{"formula": "Y2Ru3RhSi4", "sg": "P-4m2", "xc": "r2SCAN", "CIELAB lightness": 75, "a* coordinate in CIELAB color space": -4, "b*": 6, "CIELAB chroma C*": 7}
{"formula": "ZnCo4Se8", "sg": "F-43m", "xc": "r2SCAN", "CIELAB lightness": 70, "a* coordinate in CIELAB color space": 1, "b*": 3, "CIELAB chroma C*": 3}
{"formula": "Gd2MgGe2", "sg": "P4/mbm", "xc": "r2SCAN", "CIELAB lightness": 74, "a* coordinate in CIELAB color space": -1, "b*": 2, "CIELAB chroma C*": 2}
{"formula": "Co3Pt", "sg": "Pmmm", "xc": "r2SCAN", "CIELAB lightness": 84, "a* coordinate in CIELAB color space": -1, "b*": 3, "CIELAB chroma C*": 3}
{"formula": "Ag2CuGeSe4", "sg": "I-4", "xc": "r2SCAN", "CIELAB lightness": 54, "a* coordinate in CIELAB color space": 2, "b*": 3, "CIELAB chroma C*": 3}
{"formula": "La5Sn3O", "sg": "P63/mcm", "xc": "r2SCAN", "CIELAB lightness": 74, "a* coordinate in CIELAB color space": -5, "b*": 4, "CIELAB chroma C*": 6}
{"formula": "Mg6Au10Zn", "sg": "P-31m", "xc": "r2SCAN", "CIELAB lightness": 91, "a* coordinate in CIELAB color space": 1, "b*": 3, "CIELAB chroma C*": 4}
{"formula": "Y2Ni4Al3", "sg": "Cmce", "xc": "r2SCAN", "CIELAB lightness": 80, "a* coordinate in CIELAB color space": 0.00, "b*": 6, "CIELAB chroma C*": 6}
{"formula": "CrMn2Co", "sg": "P4/mmm", "xc": "r2SCAN", "CIELAB lightness": 77, "a* coordinate in CIELAB color space": 0.00, "b*": -1, "CIELAB chroma C*": 1}
{"formula": "Sr3Zn2Al7", "sg": "R-3m", "xc": "r2SCAN", "CIELAB lightness": 84, "a* coordinate in CIELAB color space": -1, "b*": 2, "CIELAB chroma C*": 3}
{"formula": "Ca3LaSe4", "sg": "Cmmm", "xc": "r²SCAN+rVV10", "CIELAB lightness": 39, "a* coordinate in CIELAB color space": -2, "b*": -11, "CIELAB chroma C*": 11}
{"formula": "cubic perovskite SrTaO3", "xc": "r2SCAN", "CIELAB lightness": 62, "a* coordinate in CIELAB color space": 14, "b*": 39, "CIELAB chroma C*": 42}
{"formula": "HfZrPd4Ga2", "sg": "P-6m2", "xc": "r2SCAN", "CIELAB lightness": 69, "a* coordinate in CIELAB color space": -4, "b*": -11, "CIELAB chroma C*": 12}
{"formula": "ScRh5Al4", "sg": "P4/mmm", "xc": "r2SCAN", "CIELAB lightness": 73, "a* coordinate in CIELAB color space": 4, "b*": 1, "CIELAB chroma C*": 4}
{"formula": "CaMg2Au4", "sg": "I4/mmm", "xc": "r2SCAN", "CIELAB lightness": 86, "a* coordinate in CIELAB color space": -6, "b*": 0.00, "CIELAB chroma C*": 6}
{"formula": "Ba2Zn3In4Al", "sg": "P-4m2", "xc": "r2SCAN", "CIELAB lightness": 79, "a* coordinate in CIELAB color space": 2, "b*": -3, "CIELAB chroma C*": 4}
{"formula": "BaAgAu4In2", "sg": "R-3m", "xc": "r2SCAN", "CIELAB lightness": 85, "a* coordinate in CIELAB color space": 2, "b*": 1, "CIELAB chroma C*": 2}
{"formula": "LaMgCu", "sg": "Pmma", "xc": "r2SCAN", "CIELAB lightness": 83, "a* coordinate in CIELAB color space": 0.00, "b*": 7, "CIELAB chroma C*": 7}
{"formula": "Sr3Mg2Zn9", "sg": "Immm", "xc": "r2SCAN", "CIELAB lightness": 86, "a* coordinate in CIELAB color space": 0.00, "b*": 2, "CIELAB chroma C*": 2}
{"formula": "Zr4RhZn", "sg": "I422", "xc": "r2SCAN", "CIELAB lightness": 80, "a* coordinate in CIELAB color space": 1, "b*": 3, "CIELAB chroma C*": 3}
{"formula": "PdTi4S8", "sg": "R-3m", "xc": "r2SCAN", "CIELAB lightness": 68, "a* coordinate in CIELAB color space": -4, "b*": 0.00, "CIELAB chroma C*": 4}
{"formula": "RhGaAl2", "sg": "Cmcm", "xc": "r2SCAN", "CIELAB lightness": 77, "a* coordinate in CIELAB color space": 2, "b*": 0.00, "CIELAB chroma C*": 2}
{"formula": "Fe7Pt", "sg": "Im-3m", "xc": "r2SCAN", "CIELAB lightness": 80, "a* coordinate in CIELAB color space": -1, "b*": 4, "CIELAB chroma C*": 4}
{"formula": "ZnInGa6", "sg": "Pmm2", "xc": "r2SCAN", "CIELAB lightness": 83, "a* coordinate in CIELAB color space": 1, "b*": -9, "CIELAB chroma C*": 9}